vacuum-separated Hf0.5Zr0.5O2 (101) slab containing 8 cation planes and constructed from the non-centrosymmetric orthorhombic structure (space group Pca2_1), polarization along the c axis, alternating Hf/Zr layers, coverage of 1 HCl per 37 Å² on each surface by r2SCAN+rVV10 (remark: not checked against measurements) => parent bulk phase energy with the monoclinic (P21/c) bulk set to zero 38.7 meV per cation